According to r2SCAN+rVV10, I4/mmm In(101) on Pnma CoB(210) has a work of separation of 2.18 J/m², a shortest distance across of 2.39 Å and a contact potential of -1.38 eV. According to r2SCAN+rVV10, hexagonal MoN (10-10) grown on γ-Bi2MoO6 (110) (remark: this method failed a lab check: work of separation) has a work of separation of 1.58 J/m². At the r2SCAN+rVV10 with HSE06 band edges level, cubic MgTe2 (100) covered by fcc Al (111), lattice match 2 (remark: this method failed a lab check: a barrier's change between two metals on one substrate) shows an electron barrier of 1.39 eV and a hole barrier of 0.350 eV. At the r2SCAN+rVV10 level, C2/c ZrMo2O8(001) on Pnma Sb2Se3(100) shows a work of separation of 0.307 J/m², a shortest distance across of 2.86 Å and an interface dipole of 0.612 eV. At the r2SCAN+rVV10 with HSE06 band edges level, the hexagonal BeO (11-20)/hexagonal CaAgAs (10-10) interface shows a valence offset (film less substrate) of -5.43 eV. According to r2SCAN+rVV10, monoclinic ZrS3 (001) grown on cubic InP (110) has a work of separation of 0.243 J/m², a shortest distance across of 3.27 Å and an interface dipole of -0.135 eV. According to r2SCAN+rVV10, fcc Cu (100) grown on cubic Cu3TaS4 (100) has a shortest distance across of 2.23 Å and an interface dipole of -0.216 eV. According to r2SCAN+rVV10 with HSE06 band edges, P-3m1 MgCl2(0001) on Pnnm RuSb2(110) has a valence offset (film less substrate) of -4.16 eV and a conduction offset (film less substrate) of 2.32 eV. At the r2SCAN+rVV10 level, C2/c Nb2O5(111) on C2/c YNbO4(010) shows a work of separation of 0.949 J/m², a shortest distance across of 2.08 Å and an interface dipole of 0.605 eV. According to r2SCAN+rVV10, cubic Sr3SnO (100) grown on orthorhombic Cd2GeAs4 (001) (remark: this method failed a lab check: work of separation) has a work of separation of 1.28 J/m². According to r2SCAN+rVV10, cubic Cu3Au (100) grown on orthorhombic Bi2TeO6 (010) has a shortest distance across of 1.97 Å and an interface dipole of -1.06 eV. According to r2SCAN+rVV10 with HSE06 band edges, the cubic K2SiF6 (111)/hexagonal MoTe2 (0001) interface has a valence offset (film less substrate) of -4.60 eV and a conduction offset (film less substrate) of 4.40 eV. According to r2SCAN+rVV10, orthorhombic ZrTe5 (010) grown on hexagonal Ru (0001) has a work of separation of 1.59 J/m², a shortest distance across of 2.49 Å and a contact potential of -0.541 eV. At the r2SCAN+rVV10 level, trigonal BaMg2As2 (0001) grown on cubic GaAs (110) shows a work of separation of 0.734 J/m², a shortest distance across of 2.52 Å and an interface dipole of -1.25 eV. At the r2SCAN+rVV10 level, cubic InP (110) grown on marcasite-type OsSb2 (010) shows a work of separation of 1.39 J/m², a shortest distance across of 2.45 Å and an interface dipole of 0.0482 eV. At the r2SCAN+rVV10 with HSE06 band edges level, F-43m GaP(110) on Pnma BaCO3(001), fit 2 shows a valence offset (film less substrate) of 0.256 eV and a conduction offset (film less substrate) of -3.80 eV. According to r2SCAN+rVV10, Rh(001) on In2O3(0001) (corundum structure) has a spacing of 1.96 Å. According to r2SCAN+rVV10 with HSE06 band edges, the orthorhombic CsO (011)/tetragonal CuGaS2 (101) interface has a valence offset (film less substrate) of 1.45 eV and a conduction offset (film less substrate) of 2.50 eV. According to r2SCAN+rVV10 with HSE06 band edges, the rhombohedral CaCN2 (01-12)/trigonal SiO2 (10-10) interface has a valence offset (film less substrate) of 2.72 eV and a conduction offset (film less substrate) of -0.293 eV. At the r2SCAN+rVV10 level, Cmcm InPO4(112) on F-43m ZnS(110), fit 2 shows a work of separation of 0.475 J/m², a shortest distance across of 1.98 Å and an interface dipole of -0.174 eV. At the r2SCAN+rVV10 with HSE06 band edges level, the orthorhombic BaSi2O5 (100)/cubic Si (111) interface shows a valence offset (film less substrate) of -0.924 eV and a conduction offset (film less substrate) of 4.64 eV. According to HSE06 with r2SCAN's spin-orbit shift, a vertical YOBr/GaS heterostructure of monolayers has a calculated lower sheet's gap of 3.30 eV and a calculated upper sheet's gap of 5.89 eV. At the r2SCAN+rVV10 level, a vertical SbI3/WS2 heterostructure of monolayers shows a binding energy of 12.8 meV/Å², a spacing of 3.57 Å and an interface dipole of -0.0503 eV. According to r2SCAN+rVV10, Fm-3m ScSb(100) on I41/a BaMoO4(001), fit 2 (remark: this method failed a lab check: work of separation) has a work of separation of 0.671 J/m².